Computed values

Task: estimate the RPBE ΔSCF on r2SCAN+rVV10 geometries result for a surface Mo atom (bonded to 10 Mo, and to O of the adsorbate; 0.1 Å above the adsorbate-free surface's top heavy atom) beside intact adsorbed MeOH on adsorbate-free Mo(110) (θ = 0.89 nm⁻²) (remark: at best metastable, as a reacted form is lower).
Answer: binding energy of the Mo 3d5/2 photoemission line (zero at the Fermi level, calibrated using one measured line) 227.87 eV and Mo 3d5/2 binding energy shift relative to the substrate peak -0.03 eV